DFT results

At the r²SCAN level, Ba(BF4)(PF6) (No. 189) shows a Vzz(B) of 0.075 ×10²¹ V/m², an electric field gradient asymmetry η at the boron nucleus of 0.75, a magnitude of the B quadrupole coupling constant of 0.074 MHz, a max. NQR freq. (B) of 0.040 MHz, a Vzz(P) of -1.77 ×10²¹ V/m² and an electric field gradient asymmetry η at the phosphorus nucleus of 0.01.
According to r²SCAN+rVV10, K6AlSb3 (No. 11) has a Vzz(Al) of 4.42 ×10²¹ V/m², an electric field gradient asymmetry η at the aluminum nucleus of 0.20, a magnitude of the Al quadrupole coupling constant of 15.7 MHz and a max. NQR freq. (Al) of 4.66 MHz.
According to r²SCAN, AgAsS2 (No. 9) has a Vzz(Ag) of -4.18 ×10²¹ V/m², an electric field gradient asymmetry η at the silver nucleus of 1, a Vzz(As) of -19.0 ×10²¹ V/m², an electric field gradient asymmetry η at the arsenic nucleus of 0.30, a magnitude of the As quadrupole coupling constant of 143 MHz and a max. NQR freq. (As) of 72.4 MHz.
According to r²SCAN, Mn3Pd4Cu (No. 69) has a Vzz(Pd) of 5.05 ×10²¹ V/m², an electric field gradient asymmetry η at the palladium nucleus of 0.06, a magnitude of the Pd quadrupole coupling constant of 80.7 MHz, a max. NQR freq. (Pd) of 24.2 MHz, a Vzz(Cu) of -1.72 ×10²¹ V/m² and an electric field gradient asymmetry η at the copper nucleus of 0.14.
At the r²SCAN+U level, Cs2KMoF6 (No. 225) shows a Vzz(Cs) of 0.00 ×10²¹ V/m², a Vzz(K) of 0.00 ×10²¹ V/m², a Vzz(Mo) of 0.00 ×10²¹ V/m², a Vzz(F) of 6.44 ×10²¹ V/m² and an electric field gradient asymmetry η at the fluorine nucleus of 0.00.
According to r²SCAN+rVV10, NaInGa2I4 (No. 10) has a Vzz(Na) of 0.058 ×10²¹ V/m², an electric field gradient asymmetry η at the sodium nucleus of 0.92, a magnitude of the Na quadrupole coupling constant of 0.146 MHz, a max. NQR freq. (Na) of 0.082 MHz, a Vzz(In) of -0.48 ×10²¹ V/m² and an electric field gradient asymmetry η at the indium nucleus of 0.70.
At the r²SCAN level, CsPO2N2H4 (No. 96) shows a Vzz(O) of 7.56 ×10²¹ V/m², an electric field gradient asymmetry η at the oxygen nucleus of 0.19, a magnitude of the O quadrupole coupling constant of 4.68 MHz, a max. NQR freq. (O) of 1.39 MHz, a Vzz(N) of -7.49 ×10²¹ V/m² and an electric field gradient asymmetry η at the nitrogen nucleus of 0.12.
According to r²SCAN, Zr3Nb2Ge3 (No. 193) has a Vzz(Zr) of -5.26 ×10²¹ V/m², an electric field gradient asymmetry η at the zirconium nucleus of 0.35, a magnitude of the Zr quadrupole coupling constant of 22.4 MHz, a max. NQR freq. (Zr) of 6.55 MHz, a Vzz(Nb) of -4.40 ×10²¹ V/m² and an electric field gradient asymmetry η at the niobium nucleus of 0.00.
According to r²SCAN, Zr2Sb (No. 62) has a Vzz(Sb) of 8.15 ×10²¹ V/m², an electric field gradient asymmetry η at the antimony nucleus of 0.35, a magnitude of the Sb quadrupole coupling constant of 107 MHz and a max. NQR freq. (Sb) of 31.4 MHz.
At the r²SCAN level, Ce3Ag4Ge4 (No. 71) shows a Vzz(Ag) of -3.25 ×10²¹ V/m² and an electric field gradient asymmetry η at the silver nucleus of 0.50.
At the r²SCAN level, Y3Ga2Ge3 (No. 108) shows a Vzz(Ga) of 2.79 ×10²¹ V/m², an electric field gradient asymmetry η at the gallium nucleus of 0.32, a magnitude of the Ga quadrupole coupling constant of 11.5 MHz and a max. NQR freq. (Ga) of 5.87 MHz.
According to r²SCAN+rVV10, Ba2MgS3 (No. 62) has a Vzz(Mg) of 0.34 ×10²¹ V/m², an electric field gradient asymmetry η at the magnesium nucleus of 0.43, a magnitude of the Mg quadrupole coupling constant of 1.65 MHz and a max. NQR freq. (Mg) of 0.480 MHz.
According to r²SCAN, SmAuAl (No. 62) has a Vzz(Al) of 1.50 ×10²¹ V/m², an electric field gradient asymmetry η at the aluminum nucleus of 0.34, a magnitude of the Al quadrupole coupling constant of 5.31 MHz and a max. NQR freq. (Al) of 1.56 MHz.
According to r²SCAN, Sr3AtO7 (No. 8) has a Vzz(At) of 11.5 ×10²¹ V/m² and an electric field gradient asymmetry η at the astatine nucleus of 0.26.
According to r²SCAN, La2PdZn4Ga3 (No. 115) has a Vzz(La) of -3.51 ×10²¹ V/m², an electric field gradient asymmetry η at the lanthanum nucleus of 0.94, a magnitude of the La quadrupole coupling constant of 17.5 MHz, a max. NQR freq. (La) of 3.39 MHz, a Vzz(Pd) of 9.92 ×10²¹ V/m² and an electric field gradient asymmetry η at the palladium nucleus of 0.00.
At the r²SCAN level, Lu2Co3Ga9 (No. 63) shows a Vzz(Lu) of 0.66 ×10²¹ V/m², an electric field gradient asymmetry η at the lutetium nucleus of 0.09, a magnitude of the Lu quadrupole coupling constant of 55.6 MHz and a max. NQR freq. (Lu) of 11.9 MHz.